Calculated properties

GLLB-SC predicts that HfZrO4 (I-4m2) (at 5 GPa) has a theoretical Eg^dir of 7.473 eV.
HSE06 predicts that Li2YScSe4 (P2/m, #10) has a theoretical band-gap energy of 2.19 eV.
evGW0@r²SCAN gives AsF4 (P1) a theoretical Eg^dir of 9.542 eV.
GGA-PBEsol predicts that Nb2MoCu (P4/mmm, #123) has an electrical resistivity at 300 K of 23.0 μΩ cm.
r²SCAN predicts that CsK2Ac3Te6 (C2/m, #12) (remark: doubtful) has a me* of 0.51 m₀.
vdW-DF3-opt2 predicts that YZn2Si2 (C2/m, #12) (remark: doubtful: it includes the strain energy of another functional's geometry) has a formation enthalpy of -0.35 eV per atom.
HSEsol predicts that CrP (I41md, #109) (in the VP lattice) has a density of states within about 0.2 eV of the Fermi energy of 0.313 states/eV per atom, a spin polarisation in the vicinity of the Fermi level of -28.80 % and a maximum local spin moment of 1.589 Bohr magnetons.
HSE06 predicts that Co5Li (P4/mmm, #123) has a mean atomic volume of 12.0 A^3/atom.